Relaxed structures from a DFT study of Y on Zr's site next to a vacancy of O in ZrO2 (P21/c)

They can include metastable forms and reference structures, such as a clean host or a free molecule. Learned potentials proposed many of the starting structures, and made any amorphous part.

A periodic cell (O95YZr47, charge +1), relaxed in r2SCAN:
143
Lattice="-4.2817 -10.4501 -5.2588 4.2817 -10.4501 5.2588 -11.1779 5.2251 5.2588" pbc="T T T"
Zr -3.367 -10.226 -3.729
O -4.962 -9.108 -2.742
O -4.489 -11.78 -2.497
O -4.479 -6.583 -2.521
O -7.733 -9.488 -1.906
O -2.657 -14.839 -1.786
O -2.628 -9.571 -1.819
O -2.635 -4.357 -1.819
Zr -6.053 -10.668 -1.525
Zr -6.048 -5.463 -1.541
Zr -3.838 -13.28 -1.107
Zr -8.969 -8.051 -1.106
Zr -3.812 -8.057 -1.097
O -2.063 -17.545 -0.931
O -2.105 -12.205 -0.83
O -7.264 -12.147 -0.787
O -12.379 -6.98 -0.826
O -2.08 -6.958 -0.782
O -7.248 -6.943 -0.801
O -0.149 -19.571 -0.05
O -5.405 -14.415 -0.105
O -0.241 -14.406 -0.132
O -10.537 -9.183 -0.117
O -5.364 -9.181 -0.106
O -0.261 -9.199 -0.122
O -10.538 -3.954 -0.111
O -5.409 -3.971 -0.123
O -0.242 -3.966 -0.115
O -4.909 -11.723 0.126
O -10.059 -6.491 0.114
O -4.912 -6.505 0.107
O -3.082 -13.934 0.828
O -8.193 -8.744 0.785
O -3.016 -8.729 0.824
O -13.319 -3.494 0.823
O -8.216 -3.489 0.817
O -3.072 -3.527 0.815
Zr -1.307 -18.112 1.078
Zr -1.357 -12.878 1.092
Zr -6.492 -12.833 1.11
Zr -11.632 -7.629 1.092
Zr -6.49 -7.62 1.101
Zr -1.327 -7.598 1.099
Zr -11.629 -2.394 1.114
Zr -6.497 -2.395 1.105
Zr -1.359 -2.387 1.103
Zr 0.857 -10.34 1.366
Zr 0.903 -15.456 1.523
Zr -9.401 -10.239 1.523
Zr -4.234 -10.231 1.529
Zr -9.405 -5.012 1.533
Zr -4.28 -5.008 1.512
Zr 0.9 -4.992 1.525
Zr -4.255 0.209 1.52
Zr -4.26 -15.442 1.555
O -2.563 -16.629 1.774
O -7.675 -11.334 1.836
O -2.473 -11.296 1.808
O -12.817 -6.1 1.801
O -7.682 -6.113 1.827
O -2.548 -6.113 1.814
O -7.678 -0.871 1.812
O -2.56 -0.922 1.866
O -0.69 -14.353 2.494
O -5.828 -14.32 2.53
O -10.982 -9.12 2.51
O -5.801 -9.107 2.519
O -10.973 -3.886 2.522
O -5.844 -3.876 2.512
O -0.685 -3.868 2.52
O -5.829 1.339 2.523
O -0.327 -9.142 2.646
O -5.357 -17.018 2.744
O -0.169 -11.803 2.716
O -10.497 -6.585 2.728
O -5.35 -6.571 2.743
O -0.247 -6.536 2.74
O -5.35 -1.335 2.744
O -10.494 -11.769 2.752
O -5.327 -11.785 2.751
O -10.499 -1.351 2.758
O -3.489 -14.802 3.429
O -8.63 -9.559 3.427
O -3.446 -9.546 3.439
O -3.521 -4.329 3.432
O -8.659 -14.805 3.455
O -8.669 -4.363 3.474
O -8.662 0.859 3.454
Zr -6.93 -15.889 3.744
Zr -12.081 -10.668 3.715
Zr -6.906 -10.662 3.735
Zr -1.753 -10.684 3.743
Zr -12.099 -5.461 3.691
Zr -6.924 -5.442 3.736
Zr -1.826 -5.401 3.717
Zr -12.078 -0.213 3.732
Zr -6.933 -0.223 3.734
Zr -9.83 -8.079 4.134
Zr -9.806 -13.259 4.16
Zr -4.687 -13.282 4.161
Zr 0.472 -13.296 4.164
Zr -4.687 -8.049 4.153
Zr -9.841 -2.831 4.167
Zr -4.702 -2.815 4.162
Zr -9.838 2.385 4.158
Zr 0.347 -7.888 4.251
O -2.948 -12.186 4.431
O -8.114 -1.762 4.442
O -8.099 -12.163 4.459
O 2.111 -12.169 4.513
O -2.955 -6.954 4.457
O -8.129 -6.944 4.466
O -6.27 -9.166 5.147
O -6.268 -3.949 5.139
O -1.142 -9.157 5.175
O -10.97 -6.525 5.309
O -10.976 -11.707 5.373
O -5.767 -11.712 5.376
O -0.641 -11.714 5.369
O -5.789 -6.483 5.359
O -0.634 -6.495 5.382
O -10.933 -1.277 5.386
O -5.791 -1.267 5.374
O -10.894 3.911 5.426
O 1.338 -8.935 5.805
O -9.097 -8.708 6.072
O -3.96 -8.701 6.089
O -3.93 -3.485 6.066
O -9.083 1.734 6.084
O -9.115 -3.498 6.161
Zr -7.367 -7.604 6.365
Zr -2.259 -7.626 6.395
Zr -7.367 -2.389 6.37
Zr -5.137 -10.234 6.793
Zr -5.123 -4.993 6.777
O -8.553 -11.334 7.084
O -8.621 -6.065 7.084
O -3.388 -6.073 7.071
O -8.54 -0.848 7.053
O -6.717 -9.119 7.773
O -6.66 -3.826 7.757
O -6.169 -6.614 7.958
Y -7.698 -5.441 9.037

A periodic cell (O95YZr47, net moment 1 μB), relaxed in r2SCAN:
143
Lattice="-4.2817 -10.4501 -5.2588 4.2817 -10.4501 5.2588 -11.1779 5.2251 5.2588" pbc="T T T"
Zr -3.385 -10.224 -3.726
O -4.964 -9.111 -2.728
O -4.475 -11.8 -2.48
O -4.477 -6.572 -2.516
O -2.627 -14.809 -1.806
O -7.787 -9.597 -1.822
O -2.628 -9.567 -1.819
O -2.594 -4.262 -1.835
Zr -6.049 -10.665 -1.525
Zr -6.072 -5.467 -1.54
Zr -3.809 -13.288 -1.083
Zr -8.974 -8.069 -1.107
Zr -3.821 -8.056 -1.102
O -2.071 -17.438 -0.83
O -7.23 -12.195 -0.838
O -2.095 -12.183 -0.809
O -12.408 -6.955 -0.809
O -7.239 -6.984 -0.829
O -2.104 -6.94 -0.811
O -5.394 -14.41 -0.11
O -0.246 -14.394 -0.116
O -10.551 -9.185 -0.117
O -5.399 -9.187 -0.115
O -0.241 -9.178 -0.119
O -10.536 -3.957 -0.113
O -5.399 -3.968 -0.121
O -0.254 -3.964 -0.106
O -0.173 -19.556 -0.041
O -4.917 -11.718 0.127
O -10.069 -6.499 0.115
O -4.918 -6.491 0.11
O -3.071 -13.934 0.828
O -8.218 -8.715 0.806
O -3.08 -8.703 0.814
O -13.32 -3.512 0.819
O -8.216 -3.481 0.822
O -3.057 -3.454 0.763
Zr -1.323 -18.07 1.1
Zr -6.491 -12.844 1.102
Zr -1.34 -12.842 1.099
Zr -11.649 -7.618 1.103
Zr -6.489 -7.619 1.1
Zr -1.343 -7.616 1.101
Zr -11.632 -2.391 1.115
Zr -6.497 -2.382 1.108
Zr -1.311 -2.445 1.181
Zr -4.262 -15.458 1.533
Zr 0.91 -15.444 1.519
Zr -9.405 -10.229 1.526
Zr -4.255 -10.231 1.529
Zr 0.884 -10.239 1.532
Zr -9.405 -5.007 1.525
Zr -4.246 -5.002 1.52
Zr 0.918 -5.02 1.528
Zr -4.242 0.22 1.514
O -2.491 -0.865 1.744
O -2.524 -16.54 1.805
O -7.676 -11.329 1.81
O -2.526 -11.321 1.811
O -12.843 -6.112 1.821
O -7.673 -6.099 1.803
O -2.52 -6.084 1.809
O -7.675 -0.867 1.813
O -5.829 -14.325 2.519
O -0.688 -14.35 2.512
O -10.982 -9.102 2.514
O -5.831 -9.098 2.511
O -0.741 -9.104 2.493
O -10.973 -3.883 2.52
O -5.819 -3.876 2.503
O -0.664 -3.9 2.536
O -5.828 1.343 2.514
O -10.492 -11.777 2.749
O -0.209 -11.817 2.748
O -10.505 -6.565 2.741
O -5.337 -6.561 2.731
O -0.201 -6.572 2.746
O -5.347 -1.341 2.738
O -5.345 -17.022 2.752
O -5.35 -11.791 2.751
O -10.499 -1.347 2.755
O -8.645 -14.799 3.447
O -8.644 -9.564 3.424
O -8.648 -4.35 3.442
O -3.486 -4.334 3.42
O -8.657 0.877 3.447
O -3.509 -14.809 3.455
O -3.515 -9.585 3.454
O 1.499 -9.623 3.465
Zr -6.924 -15.894 3.738
Zr -12.071 -10.671 3.738
Zr -6.92 -10.664 3.731
Zr -1.775 -10.659 3.728
Zr -1.775 -5.452 3.742
Zr -12.078 -5.445 3.73
Zr -6.92 -5.444 3.725
Zr -12.075 -0.221 3.734
Zr -6.926 -0.219 3.732
Zr 0.383 -13.322 4.145
Zr -9.852 2.394 4.148
Zr -9.818 -13.269 4.167
Zr -4.687 -13.279 4.159
Zr -9.837 -8.058 4.151
Zr -4.692 -8.054 4.153
Zr 0.45 -8.055 4.156
Zr -9.836 -2.84 4.163
Zr -4.686 -2.83 4.15
O -2.948 -12.194 4.442
O -8.111 -6.955 4.436
O -2.96 -6.966 4.438
O -8.11 -1.74 4.444
O -8.103 -12.169 4.459
O -6.259 -9.183 5.139
O -6.259 -3.957 5.132
O -1.12 -9.184 5.15
O -10.928 -11.689 5.373
O -5.774 -11.717 5.38
O -0.617 -11.725 5.365
O -10.952 -6.495 5.367
O -5.784 -6.487 5.351
O -0.642 -6.49 5.383
O -10.933 -1.274 5.377
O -5.777 -1.269 5.369
O -11.018 3.904 5.407
O -9.068 -8.758 6.029
O -3.942 -8.704 6.078
O 1.213 -8.695 6.086
O -9.074 -3.513 6.089
O -3.928 -3.491 6.058
O -9.094 1.731 6.076
Zr -7.359 -7.614 6.359
Zr -2.209 -7.62 6.368
Zr -7.345 -2.392 6.36
Zr -5.127 -10.224 6.785
Zr -5.115 -5.014 6.783
O -8.56 -11.339 7.095
O -8.637 -6.212 7.082
O -3.372 -6.086 7.067
O -8.54 -0.879 7.071
O -6.711 -9.125 7.774
O -6.652 -3.842 7.756
O -6.154 -6.615 7.949
Y -7.784 -5.391 8.994

A periodic cell (O95YZr47, charge -1), relaxed in r2SCAN:
143
Lattice="-4.2817 -10.4501 -5.2588 4.2817 -10.4501 5.2588 -11.1779 5.2251 5.2588" pbc="T T T"
Zr -3.389 -10.233 -3.725
O -4.966 -9.107 -2.721
O -4.465 -11.783 -2.474
O -4.475 -6.575 -2.516
O -2.622 -14.797 -1.811
O -7.788 -9.589 -1.812
O -2.626 -9.571 -1.811
O -2.618 -4.327 -1.817
Zr -6.048 -10.67 -1.519
Zr -6.048 -5.441 -1.534
Zr -3.817 -13.284 -1.099
Zr -8.966 -8.062 -1.107
Zr -3.822 -8.06 -1.102
O -2.081 -17.421 -0.819
O -7.237 -12.196 -0.827
O -2.094 -12.186 -0.811
O -12.398 -6.965 -0.816
O -7.235 -6.97 -0.825
O -2.096 -6.961 -0.817
O -5.399 -14.402 -0.112
O -0.244 -14.397 -0.122
O -10.543 -9.185 -0.12
O -5.401 -9.186 -0.109
O -0.241 -9.184 -0.119
O -10.538 -3.961 -0.114
O -5.395 -3.964 -0.106
O -0.227 -3.991 -0.104
O -0.19 -19.567 -0.04
O -4.921 -11.719 0.132
O -10.065 -6.497 0.116
O -4.91 -6.495 0.109
O -3.072 -13.935 0.822
O -8.218 -8.708 0.815
O -3.083 -8.709 0.817
O -13.327 -3.512 0.817
O -8.221 -3.481 0.825
O -3.074 -3.462 0.81
Zr -1.325 -18.07 1.103
Zr -6.495 -12.848 1.105
Zr -1.334 -12.849 1.105
Zr -11.649 -7.619 1.099
Zr -6.488 -7.616 1.098
Zr -1.347 -7.616 1.102
Zr -11.639 -2.394 1.11
Zr -6.489 -2.39 1.102
Zr -1.347 -2.408 1.126
Zr -4.254 -15.455 1.532
Zr 0.904 -15.447 1.525
Zr -9.406 -10.229 1.527
Zr -4.256 -10.233 1.533
Zr 0.884 -10.229 1.525
Zr -9.406 -5.007 1.527
Zr -4.257 -4.997 1.518
Zr 0.904 -5.01 1.527
Zr -4.241 0.221 1.513
O -2.523 -16.539 1.811
O -7.675 -11.323 1.809
O -2.53 -11.331 1.816
O -12.827 -6.105 1.819
O -7.671 -6.093 1.803
O -2.524 -6.087 1.805
O -7.673 -0.868 1.811
O -2.5 -0.854 1.787
O -5.827 -14.328 2.518
O -0.685 -14.348 2.496
O -10.978 -9.101 2.511
O -5.833 -9.101 2.514
O -0.753 -9.103 2.493
O -10.974 -3.883 2.518
O -5.83 -3.877 2.515
O -0.667 -3.908 2.529
O -5.825 1.345 2.509
O -0.199 -11.798 2.749
O -10.497 -6.567 2.744
O -5.343 -6.567 2.734
O -0.201 -6.575 2.743
O -5.346 -1.344 2.743
O -5.345 -17.022 2.75
O -10.494 -11.774 2.753
O -5.355 -11.795 2.753
O -10.496 -1.349 2.751
O -8.651 -9.575 3.435
O 1.514 -9.578 3.434
O -8.653 -4.358 3.448
O -3.502 -4.347 3.438
O -8.656 0.878 3.445
O -8.647 -14.805 3.452
O -3.504 -14.804 3.455
O -3.518 -9.589 3.455
Zr -6.927 -15.9 3.736
Zr -12.076 -10.671 3.736
Zr -6.925 -10.669 3.736
Zr -1.771 -10.667 3.728
Zr -12.079 -5.451 3.732
Zr -6.922 -5.448 3.73
Zr -1.774 -5.439 3.732
Zr -12.075 -0.225 3.736
Zr -6.927 -0.217 3.729
Zr -9.836 -13.284 4.166
Zr -4.688 -13.281 4.161
Zr 0.475 -13.275 4.172
Zr -9.838 -8.058 4.152
Zr -4.691 -8.055 4.155
Zr 0.445 -8.05 4.151
Zr -9.837 -2.837 4.162
Zr -4.69 -2.834 4.158
Zr -9.867 2.396 4.154
O -8.106 -12.182 4.449
O -2.96 -12.19 4.445
O -8.102 -6.976 4.424
O -2.957 -6.972 4.433
O -8.106 -1.741 4.438
O -6.261 -9.186 5.142
O -1.118 -9.179 5.144
O -6.265 -3.96 5.138
O -10.932 -11.696 5.375
O -5.779 -11.719 5.38
O -0.636 -11.716 5.373
O -10.951 -6.5 5.366
O -5.784 -6.489 5.354
O -0.645 -6.48 5.381
O -10.935 -1.286 5.378
O -5.78 -1.27 5.375
O -10.943 3.915 5.427
O -9.08 -8.741 6.05
O -3.941 -8.704 6.078
O 1.212 -8.696 6.084
O -9.081 -3.495 6.079
O -3.935 -3.489 6.07
O -9.079 1.725 6.075
Zr -7.363 -7.613 6.368
Zr -2.211 -7.615 6.364
Zr -7.351 -2.393 6.368
Zr -5.126 -10.226 6.788
Zr -5.133 -5.013 6.794
O -8.613 -6.161 7.031
O -8.553 -11.337 7.083
O -3.376 -6.085 7.065
O -8.544 -0.881 7.076
O -6.712 -9.131 7.773
O -6.654 -3.839 7.759
O -6.16 -6.618 7.952
Y -7.836 -5.456 9.029
